Computed values

| Compound | Space group | System | Functional | Remark | Result |
|---|---|---|---|---|---|
| MnGa2S4 | I-4 | temperature: 600 K | r2SCAN meta-GGA | - | lattice thermal conductivity 5.2 W/(m K); isotopically pure lattice thermal conductivity 5.2 W/(m K); lattice thermal conductivity in 100 nm grains 3.2 W/(m K); lattice thermal diffusivity 2.8 mm²/s; isochoric heat capacity 1.84 MJ/(m³ K); heat capacity weighted anharmonic linewidth percent of frequency 2.2 |
| LiCoPO4 | C2/c | temperature: 300 K | r2SCAN+U | - | lattice thermal conductivity 7.3 W/(m K); isotopically pure lattice thermal conductivity 7.3 W/(m K); lattice thermal conductivity in 100 nm grains 5.4 W/(m K); lattice thermal diffusivity 2.6 mm²/s; isochoric heat capacity 2.86 MJ/(m³ K); heat capacity weighted anharmonic linewidth percent of frequency 3.3 |
| PtAlCrO6 | P4_2nm | temperature: 300 K | r2SCAN meta-GGA | metallic, and in good metals electrons carry most of the heat; the lattice part leaves out scattering by electrons, so may be too high | lattice thermal conductivity 31 W/(m K); isotopically pure lattice thermal conductivity 32 W/(m K); lattice thermal conductivity in 100 nm grains 14 W/(m K); lattice thermal diffusivity 11 mm²/s; isochoric heat capacity 2.96 MJ/(m³ K); heat capacity weighted anharmonic linewidth percent of frequency 0.69 |
| alpha-CaZn2(PO4)2 | - | temperature: 600 K | r2SCAN meta-GGA | - | lattice thermal conductivity (a) 1.5 W/(m K); lattice thermal conductivity (b) 1.2 W/(m K); lattice thermal conductivity (c) 1.3 W/(m K) |
| ordered Y2Te0.5Se2.5 | C2/m | temperature: 300 K | r2SCAN+rVV10 | - | lattice thermal conductivity (a) 2.6 W/(m K); lattice thermal conductivity (b) 5.0 W/(m K); lattice thermal conductivity (c) 1.9 W/(m K) |
| CaFe2Si4O12 | C2 | temperature: 300 K | r2SCAN+U | - | lattice thermal conductivity 5.5 W/(m K); isotopically pure lattice thermal conductivity 5.5 W/(m K); lattice thermal conductivity in 100 nm grains 3.8 W/(m K); lattice thermal diffusivity 2.3 mm²/s; isochoric heat capacity 2.39 MJ/(m³ K); heat capacity weighted anharmonic linewidth percent of frequency 1.5 |
| K3SbSe4 | R3c | at 300 K | r2SCAN+rVV10 | - | lattice thermal conductivity (a) 0.35 W/(m K); lattice thermal conductivity (b) 0.35 W/(m K); lattice thermal conductivity (c) 0.33 W/(m K) |
| Y2Te2S | Ibam | at 600 K | r2SCAN+rVV10 | - | lattice thermal conductivity 0.95 W/(m K); isotopically pure lattice thermal conductivity 0.95 W/(m K); lattice thermal conductivity in 100 nm grains 0.84 W/(m K); lattice thermal diffusivity 0.68 mm²/s; isochoric heat capacity 1.40 MJ/(m³ K); heat capacity weighted anharmonic linewidth percent of frequency 6.9 |